Computed values

Zr2V3Ir (P63/mmc) / PBEsol+DMFT / largest screened d-shell local moment in the paramagnetic phase: 0.251 μB / maximum instantaneous local moment of a d shell: 1.924 μB / quasiparticle mass enhancement: 1.218
AgLa$_2$Si$_2$ (No. 12) / DFT (PBEsol) / cell volume per atom: 23.4 A^3/atom
GaNi$_4$Pt$_4$, (100) film, roughly 8 angstroms thick, using the ordered phase's crystallographic axes, outermost nickel atoms replaced by iron / r2SCAN meta-GGA / density of states within about 0.2 eV of the Fermi energy: 0.801 states/eV per atom / spin polarization around the Fermi energy: -51.12 % / highest spin moment of any atom: 3.203 μB
TiNb$_3$Hf$_2$C$_6$ (No. 12), (100) face, 14.3 Å slab / r2SCAN meta-GGA / average nearest-neighbor distance ⟨d$_{NN}$⟩: 2.181 angstrom / z$_{max}$ − z$_{min}$ of the slab's atomic positions: 12.64 angstrom / minimum interatomic distance: 2.102 angstrom
RuTaSi (No. 11), neutral ruthenium-on-silicon antisite defect ($\mathrm{Ru_{Si}}$) (next to 3 Ru and 6 Ta), 36-atom simulation cell, with respect to the elemental phases / optPBE-vdW (remark: doubtful: it includes the strain energy of another functional's geometry) / ΔE$_f$: 2.33 eV
IrNiCuS$_4$ (No. 74), niobium dopant on an iridium site ($\mathrm{Nb_{Ir}}$), 1 in every 4 substituted / r2SCAN+SOC / density of states within about 0.4 eV of the Fermi energy: 0.394 states/eV per atom
ScTaRuFe (F-43m), (110) surface, 4.4 Å film / r2SCAN-L (remark: doubtful: it includes the strain energy of another functional's geometry) / surface energy γ: 2.11 J/m2
Zn$_2$SrF$_6$ (No. 162), (11$\bar{2}$0) face, 10.6 Å slab / optB88-vdW / E$_{vac}$ − E$_{VBM}$: 8.08 eV
InBSb2 (P3m1), (11-20) surface, 4.0 Å film / HSE06 hybrid DFT (remark: doubtful: this k-mesh is coarse for a metal) / E$_{vac}$ − E$_{VBM}$: 5.30 eV
Nb$_2$Ta$_8$Zr (No. 12), (001) face, 14.3 Å slab / HSE06 hybrid DFT / density of states within about 0.2 eV of the Fermi energy: 0.926 states/eV per atom
Ba3Pt7Cu2 (R-3m), neutral Pt vacancy (7-fold site), 36-atom cell / r2SCAN meta-GGA / mean radial displacement of the defect's first coordination shell (positive outward): 0.046 angstrom / largest displacement of a host atom: 0.158 angstrom
Hg$_3$MgSTe$_3$ (No. 38) / DFT (PBEsol) / enthalpy of formation: -0.29 eV atom⁻¹